Simulation summary

Experiment gives AuCu3 (phase not stated) a band gap of 0 eV (metallic, no gap). r2SCAN meta-GGA predicts that AuCu3 (R-3m) has a calculated electronic band gap of 0.00 eV.

HSE06 hybrid DFT gives the rubidium copper sulfide RbCuS (#194) a calculated electronic band gap of 1.52 eV.

r2SCAN meta-GGA predicts that PuCl$_{3}$ (plutonium trichloride) (#176) ((0001) biaxial strain, ε$_{∥}$ = +4.5%, ε$_{⊥}$ = 0) (remark: doubtful) has a calculated electronic band gap of 0.00 eV.

GW (G0W0@PBEsol) gives Sb$_{2}$Te$_{5}$ (#43) a calculated electronic band gap of 0.76 eV.

vdW-DF2 gives the bismuth tin phosphide Bi$_{2}$Sn$_{3}$P$_{6}$ (#160) a calculated electronic band gap of 0.00 eV.

DD-RSH-CAM+SOC gives Ag2O3 (Fdd2) (-1.5% uniaxial strain along [001]) a calculated electronic band gap of 2.18 eV.

HSE06 hybrid DFT gives KCaBr$_{3}$ (potassium calcium bromide) (#63) ((001) in-plane biaxial strain of -0.75%) a calculated electronic band gap of 5.67 eV.

r2SCAN meta-GGA predicts that Pb$_{2}$GeSn (#25) (at 1.5 GPa) has a calculated electronic band gap of 0.00 eV.